First-principles data

| formula | symmetry | case | theory | remark | result |
|---|---|---|---|---|---|
| one Pt atom on a freestanding ML h-BN membrane with a single N-site vacancy (V_N) | - | - | HSE06+rVV10 on r²SCAN+rVV10 geometries | not checked against measurements; leaving the opening costs more | energy barrier for penetration through the sheet from above, measured from the landing site 4.17 eV; permeation barrier through the sheet from the lower side, relative to the adsorption site where the atom lands 4.17 eV |
| a-SiO2 slab with 4.1 surface OH per nm² | - | pentakis(dimethylamido)tantalum adsorbed, 1.45 nm² of surface per supercell | transition-state theory on r²SCAN+rVV10 | not checked against measurements; one patch of a glass that a learned potential made; the slab has a lower form | Arrhenius activation energy E_a,des for desorption of the intact molecule, T = 250 °C 1.17 eV; log10 of the attempt frequency for molecular desorption in s⁻¹ at 250 °C 19.8; 150 °C rate constant for desorption as the intact molecule, as log10(k/s⁻¹) 5.8; 250 °C rate constant for desorption as the intact molecule, as log10(k/s⁻¹) 8.5; 350 °C rate constant for desorption as the intact molecule, as log10(k/s⁻¹) 10.3; 450 °C rate constant for desorption as the intact molecule, as log10(k/s⁻¹) 11.6 |
| Cu | No. 225 | randomly placed interstitial N atoms, c = 2.9/100 per lattice site | r²SCAN on PBEsol geometries | - | electronic density of states at the Fermi energy, N(E_F) 0.29 states/(eV atom) |
| Si substituting for Ti at the coincidence interface of C54 TiSi2(001) with Si-terminated 3C-SiC(111) | - | antisite coverage of one per 0.59 nm², surface unit cells matched 3:7, relative rotation 10.7°, 1.6% and 1% strain on SiC, a < b < c setting | DFT (PBEsol) | not checked against measurements; an idealized interface, with no sites tried inside the SiC; the antisite atom relaxes over 1 Å off that site | ΔE_seg for the lowest-energy segregation site, bulk TiSi2 substitutional reference (negative = attractive) -2.33 eV |
| Ru(0001) (clean surface) | - | O atom (in O3Ru; bonded to Ru, and to Ru of the surface) of the adsorbed product of the step RuO4 → RuO3* + O*, coverage 0.99 × 10¹⁴ cm⁻² | RPBE ΔSCF on r²SCAN+rVV10 geometries | not checked against measurements; the product may have lower forms | O 1s binding energy plus the adsorbate-free surface's work function minus the 1s binding energy of O bonded to Ru in gaseous RuO4 -4.78 eV |
| gas-phase reaction Sn(NEt2)4 → Sn(NEt2)3 + NEt2 | - | - | ωB97M-V//PBE0-D3(BJ) | not checked against measurements | bond dissociation enthalpy at 298 K 248.2 kJ mol⁻¹; Gibbs energy change on reaction at 298 K and 1 bar 178 kJ mol⁻¹; Gibbs energy change on reaction at 500 K and 1 bar 132 kJ mol⁻¹; Gibbs energy change on reaction at 700 K and 1 bar 87 kJ mol⁻¹ |
| MoSi2(10-11) surface reaction MoO(OH)Cl2* → MoO2Cl2* + H* (hexagonal crystal structure, Si-terminated slab) | - | - | r²SCAN+rVV10//rev-vdW-DF2 | the same calculation in rev-vdW-DF2 missed its lab check | E_a from the adsorbed reactant 0.66 eV |
| a-InGaZnO (In:Ga:Zn = 1:2:1) | - | In atom (neighbours O at 2.10, 2.11, 2.19, 2.19 and 2.21 Å; nearest metal Ga at 2.88 Å; 2.4 Å from the defect) at an O vacancy holding one H (charge 0; as H on metal; the missing O was bonded to 3 In and 1 Ga; nearest metals Ga at 2.2 Å, In at 2.4 Å, In at 2.5 Å, In at 2.6 Å and Zn at 3.1 Å) | LAK on r²SCAN geometries | a learned potential made the glass; it may ionize in a larger cell; this form is never the stable one in HSE06 | spin-up minus spin-down s-electron count in the atomic PAW sphere 0.007 electrons; p-orbital spin population in the atom's PAW sphere 0.000 electrons; spin-up minus spin-down d occupation in the atom's PAW sphere 0.000 electrons |
| a-GaZnO (Ga:Zn = 1:5) | - | O atom (neighbours Zn at 1.93 Å (which has 4 O), Zn at 1.97 Å (4 O), Zn at 2.02 Å (4 O), Zn at 2.05 Å (4 O)), non-defective cell, melt-quench realization 2 | LAK ΔSCF on r²SCAN geometries | not checked against measurements; a learned potential made the glass | O 1s core-level shift (CLS) from the mean O binding energy in the pristine film 0.46 eV |
| originally adsorbate-free (111) facet of bixbyite In2O3 after an uptake of 0.6 HCl per nm² | - | reaction HCl(g) → HCl(surface, split or whole), periodic surface cell, 1.78 nm² in area | RPBE//r²SCAN+rVV10 | not checked against measurements | average ΔE of reaction over the coverage range from zero to the present coverage -1.89 eV |
| diamond-cubic Ge | - | divacancy (V2), at the measured lattice, charge -2, spin 1, about C2h symmetry, nucleus: Ge with 4 Ge at 2.45 to 2.52 Å, 2.52 Å from the atom with the most spin, mean of 4 alike | HSE06 hybrid DFT | the ground state is unsure; probably depends on the cell's size | spin density integrated over the atom's Voronoi cell 0.042 electrons; site-projected net spin of s character (PAW sphere) 0.004 electrons; p-orbital spin population in the atom's PAW sphere 0.017 electrons; atomic d spin population ρ_d (PAW sphere) 0.001 electrons |
| monoclinic HfO2 | - | N at an interstitial site, charge +1, atom: Hf with 7 O at 2.05 to 2.30 Å and 1 N at 2.45 Å, 2.4 Å from the defect | r2SCAN meta-GGA | - | Hf Bader charge q (ground state) 2.66 e; change in Hf Bader charge relative to the perfect crystal 0.01 e |
| anatase-phase TiO2 with 1 Ti replaced by In and 1 O replaced by F in a cell of 8 formula units | - | lowest arrangement found, stress-free, space group Cmm2, the ideal anatase cell's axes a ≤ b | DFT (PBEsol) | not checked against measurements | lattice parameter along the a axis 3.780 Å; length of lattice vector b 3.791 Å; unit cell parameter c 9.957 Å; volume per f.u. 35.67 Å3 |
| InGaZnO4 in the amorphous state | - | O atom (bonded to 1 In, 2 Ga and 1 Zn at 1.88 to 2.18 Å), non-defective cell, melt-quench realization 7 | r²SCAN with semicore states | such values missed their lab check; a learned potential made the glass | ¹⁷O C_Q -3.16 MHz |
| otherwise clean GaN(10-10) | - | reaction Zn(C2H5)2(g) + NH2* → NH(ZnC2H5)* + C2H6(g) (exchange with a surface group; the two bonds swap partners) at a surface Ga atom, a neighbouring N bears H, 1.32 nm² cell | r²SCAN+rVV10 | not checked against measurements | adsorption energy before reaction (negative if bound) -1.40 eV; energy of the separated products relative to the separated reactants -1.70 eV; energy of the adsorbed products relative to the separated reactants, before desorption -2.10 eV; energy required to desorb the gaseous product 0.40 eV |
| P2* ⟶ 2 P* on Al3Ti(110) with Al termination | - | - | RPBE//rev-vdW-DF2 | - | E_a from the adsorbed reactant 0.48 eV |
| amorphous In-Ga-Zn oxide (In:Ga:Zn = 5:1:6) | - | O atom (bonded to 3 In and 2 Zn; to 3 In and 1 Zn without the defect; 2.42 Å from the defect) at an O vacancy holding one H (charge -1; as H on metal; the missing O was bonded to 1 In and 3 Zn; nearest metals Zn at 1.6 Å, Zn at 1.8 Å, In at 2.0 Å, Zn at 2.2 Å and Zn at 3.1 Å) | HSE06 on r²SCAN geometries | such values missed their lab check; a learned potential made the glass; it may ionize in a larger cell; metals trap two of the electrons, and in HSE06 such forms are almost never as stable as charge +1 | ¹⁷O C_Q -1.69 MHz |
| gaseous V(NEtMe)2 | - | name: bis(ethylmethylamido)vanadium | binary-encounter-Bethe (BEB) theory on Hartree-Fock orbitals with an ωB97M-V threshold | not checked against measurements; Hartree-Fock's electronic state may differ from DFT's | total electron-impact ionization cross section at the peak 24.7 Å²; electron kinetic energy at the ionisation cross-section peak (E_peak) 76 eV |
| bare TiN(100) | - | reaction RuO4 → RuO3* + O* (dissociative adsorption), 1.16 nm² cell | r²SCAN+rVV10 | not checked against measurements; other bonds change too | reaction energy from separated reactants to product -7.80 eV |
| β-Si3N4(0001) with NH2 and NH coverages of 6.0 and 6.0 nm⁻² | - | band of the symmetric N-H stretch of weakly hydrogen-bonded NH2 bonded to Si (2 modes per cell) at the reacting site before the step N-H* + SiMe3Cl → N-SiMe2Cl* + CH4, computational cell 1.5 nm² in area | rev-vdW-DF2 | not checked against measurements | I_IR per cell (E ⊥ surface) 0.0 km/mol |
| a-InGaZnO (In:Ga:Zn = 1:1:2) | - | Zn atom (bonded to 4 O at 1.87 to 2.08 Å), non-defective cell, melt-quench realization 4 | HSE06 on r²SCAN geometries | such values missed their lab check; a learned potential made the glass | ⁶⁷Zn quadrupolar coupling constant C_Q -28.2 MHz |
| reaction Mo(CH2CHCHCH2)3(g) + 3/2 (CH3)3CNH2(g) → Mo(s) + 3/2 CH3C(CH2)CH3(g) + 3 CH3CHCH2(g) + 3/2 CH3CN(g) | - | - | ωB97M(2) with measured sublimation enthalpies | the same calculation in ωB97M-V missed its lab check | reaction enthalpy at 298 K 0.04 eV |
| gaseous NiF2 | - | at 10 Pa with 100 Pa N2 as the bath gas | unimolecular rate theory on CCSD(T)//PBE0-D3(BJ) | the same calculation in ωB97M-V missed its lab check on main-group rates; the program warned about an electronic state; a large T1 diagnostic | common logarithm of the upper bound to the total one-step unimolecular thermal decomposition rate in s⁻¹ at 100 °C -58.4; common logarithm of the upper bound to the total one-step unimolecular thermal decomposition rate in s⁻¹ at 200 °C -43.7; common logarithm of the upper bound to the total one-step unimolecular thermal decomposition rate in s⁻¹ at 300 °C -34.2; common logarithm of the upper bound to the total one-step unimolecular thermal decomposition rate in s⁻¹ at 400 °C -27.6 |
| the reaction HfNF* → HfF* + N* on Hf/N-terminated HfN(100) | - | - | harmonic transition-state theory on RPBE//rev-vdW-DF2 | the saddle has no imaginary mode on a rigid slab; the program warned about an electronic state | log10 of the forward rate constant in s⁻¹ at 200 °C -18.4; log10 of the forward rate constant in s⁻¹ at 300 °C -12.8; log10 of the forward rate constant in s⁻¹ at 400 °C -8.9 |